Simulation summary

Measurements on AuSn4 (η, Aea2) find a formation enthalpy of -0.0802 eV/atom (273 K). When η-AuSn4 (space group Ccce, no. 68) is calculated with HSEsol, the ΔEf is -0.04 eV/atom. When MgAl2O4 (Fd-3m) is measured, the static permittivity is 8.5 (spinel). When MgAl2O4 spinel (space group Fd-3m) is calculated with r²SCAN+D3, the static dielectric constant is 7.8.